{"compound": "wolframite-type manganese molybdate", "method": "r2SCAN+SOC", "net magnetic moment μ [μB/atom]": 0.83}
{"compound": "OsS₂Cl₁₂", "space_group": "No. 12", "method": "HSE", "net magnetic moment μ [μB/atom]": 0.13}
{"compound": "LaY₂Co₄Pb₂", "space_group": "No. 12", "method": "r²SCAN", "net magnetic moment μ [μB/atom]": 0.47}
{"compound": "MgMnO3", "space_group": "Cmcm", "method": "GGA-PBEsol", "remark": "not the ground state", "net magnetic moment μ [μB/atom]": 0.60}
{"compound": "FeB2", "space_group": "P6/mmm", "method": "GGA-PBEsol", "net magnetic moment μ [μB/atom]": 0.20}
{"compound": "ReAu₃Cu", "space_group": "No. 15", "system": "ε_biax = -1% in the (100) plane", "method": "N12", "net magnetic moment μ [μB/atom]": 0.18}
{"compound": "CmO₂", "space_group": "No. 225", "method": "HSE03", "net magnetic moment μ [μB/atom]": 2.00}
{"compound": "PdNi₂Al", "space_group": "No. 123", "method": "LDA", "net magnetic moment μ [μB/atom]": 0.07}